First-principles data

PBEsol predicts that UPdZn4 in F-43m has a calculated density of 10.31 g/cm³, a nearest-neighbor distance averaged over all atoms of 2.722 Å, a unit-cell edge length a of 7.310 Å and an average Zn-site bond length (6 nearest neighbors) of 2.584 Å.

r2SCAN predicts that Ca6AlSnO2 in Fm-3m (+3% biaxial strain in the (001) plane) has a calculated density of 3.000 g/cm³, a nearest-neighbor distance averaged over all atoms of 2.614 Å, a shortest Sn–X distance (X in the first shell) of 3.415 Å, a longest Sn–X distance (X = first-shell neighbor) of 3.515 Å and an out-of-plane strain ε⊥ for the (001) orientation of -2.962 %.

HSE06 predicts that cubic perovskite LiTaO3 has a calculated density of 6.488 g/cm³, a nearest-neighbor distance averaged over all atoms of 2.124 Å, a unit-cell edge length a of 3.923 Å and an average Li-site bond length (12 nearest neighbors) of 2.774 Å. Experiment gives LiTaO3 (R3c) a density of 7.454 g/cm³.

PBEsol gives Ge2Sn2S3Te in Cm a calculated density of 5.376 g/cm³, a nearest-neighbor distance averaged over all atoms of 2.649 Å, a unit-cell edge length a of 13.59 Å, a lattice parameter b of 4.007 Å, a c lattice constant of 6.984 Å and a β (conventional cell) of 99.86 °.

r2SCAN gives Sc6In2BN in P4/mmm a calculated density of 4.554 g/cm³, a nearest-neighbor distance averaged over all atoms of 2.452 Å, a unit-cell edge length a of 4.571 Å, a c lattice constant of 9.149 Å and an average B-site bond length (6 nearest neighbors) of 2.304 Å.

HSE06 gives Cs2BaCd2Se4 in C2/m a calculated density of 4.816 g/cm³, a nearest-neighbor distance averaged over all atoms of 2.950 Å, a unit-cell edge length a of 17.51 Å, a lattice parameter b of 4.544 Å, a c lattice constant of 8.737 Å and a β (conventional cell) of 110.5 °.

r2SCAN gives B2Al3P5 in R3m a calculated density of 2.523 g/cm³, a nearest-neighbor distance averaged over all atoms of 2.136 Å, a unit-cell edge length a of 3.603 Å, a c lattice constant of 45.23 Å and an average B-site bond length (4 nearest neighbors) of 2.121 Å.

r2SCAN gives Li3CoC4 in Immm a calculated density of 2.652 g/cm³, a nearest-neighbor distance averaged over all atoms of 1.737 Å, a lattice parameter b of 4.221 Å, a c lattice constant of 11.02 Å and an average distance from the Li site to its first coordination shell of 2.480 Å.

r2SCAN predicts that ZrV3Rh12 in Im-3m has a calculated density of 11.02 g/cm³, a nearest-neighbor distance averaged over all atoms of 2.653 Å, a unit-cell edge length a of 7.639 Å and an average Zr-site bond length (12 nearest neighbors) of 2.756 Å.

PBEsol predicts that Co3Ni in I4/mmm (at 2 GPa) has a calculated density of 9.485 g/cm³, a nearest-neighbor distance averaged over all atoms of 2.438 Å and an average distance from the Co site to its first coordination shell of 2.551 Å.

r2SCAN predicts that In3AlAs2Sb2 in Amm2 has a calculated density of 5.260 g/cm³, a nearest-neighbor distance averaged over all atoms of 2.612 Å, a unit-cell edge length a of 8.820 Å, a lattice parameter b of 8.815 Å, a c lattice constant of 12.42 Å and an average As-site bond length (4 nearest neighbors) of 2.639 Å.

r2SCAN gives Al2Cu3 in R-3m a calculated density of 6.202 g/cm³, a nearest-neighbor distance averaged over all atoms of 2.528 Å, a unit-cell edge length a of 2.710 Å, a c lattice constant of 30.90 Å and an average Al-site bond length (12 nearest neighbors) of 2.695 Å. In experiments on Al2Cu3 (δ), the density is 6.25 g/cm³.

r2SCAN predicts that RuCo5 in P-62m has a calculated density of 9.645 g/cm³, a nearest-neighbor distance averaged over all atoms of 2.499 Å, a unit-cell edge length a of 4.368 Å, a c lattice constant of 4.122 Å and an average Ru-site bond length (12 nearest neighbors) of 2.536 Å.

r2SCAN predicts that AuBr3 in R-3m has a calculated density of 5.951 g/cm³, a nearest-neighbor distance averaged over all atoms of 2.666 Å, a unit-cell edge length a of 4.127 Å, a c lattice constant of 24.79 Å and an average Au-site bond length (6 nearest neighbors) of 2.825 Å.

r2SCAN predicts that HfTa2SiC4 in P3m1 has a calculated density of 9.412 g/cm³, a nearest-neighbor distance averaged over all atoms of 2.005 Å, a unit-cell edge length a of 3.385 Å, a c lattice constant of 10.96 Å and an average Ta-site bond length (4 nearest neighbors) of 2.076 Å.

PBEsol predicts that MoCo2Al in Fm-3m has a calculated density of 8.132 g/cm³, a nearest-neighbor distance averaged over all atoms of 2.518 Å, a unit-cell edge length a of 5.816 Å and an average Mo-site bond length (8 nearest neighbors) of 2.518 Å.